Computed values

Compound; Symmetry; Method; Density [g/cm³]
Ti5Rh4Au; Pmmm, no. 47; r²SCAN; 9.27
La8AgIn2; Immm, no. 71; r²SCAN; 6.76